[rVV10] alpha-Bi2SeO5 (space group Aem2), +1.8% shear strain between [001] and [100]: hole effective mass mh* harmonically averaged over directions = 1.576 m_e, E_strained − E_unstrained = 0.450 meV atom⁻¹, τ_shear = 0.486 GPa
[optB88-vdW] C14H8S2 (space group P21/c), at 8 GPa: hole effective mass mh* harmonically averaged over directions = 1.293 m_e
[PBEsol] B8N2AsP3Sb2 (space group C2) (remark: doubtful): hole effective mass mh* harmonically averaged over directions = 0.433 m_e
[PBEsol] TlCu2BiCl6 (space group R-3) (remark: doubtful): hole effective mass mh* harmonically averaged over directions = 2.781 m_e
[PBEsol] RbTe (space group P-62m), at 1 GPa (remark: doubtful: the gap is so narrow that the bands may be inverted): hole effective mass mh* harmonically averaged over directions = 1.109 m_e
[MN15-L] Se2S (space group P21), at 4 GPa: hole effective mass mh* harmonically averaged over directions = 0.788 m_e
[MS-B86bl] Sc3GaAl4N8 (space group Cm), +1% biaxial strain in the (010) plane: hole effective mass mh* harmonically averaged over directions = 1.238 m_e
[r2SCAN] RaPdCl6 (space group R-3m): hole effective mass mh* harmonically averaged over directions = 1.587 m_e, Voigt–Reuss–Hill shear modulus = 11.56 GPa, Young's modulus (Voigt–Reuss–Hill average) = 30.20 GPa, elastic constant C11 = 32.73 GPa, elastic constant C12 = 17.44 GPa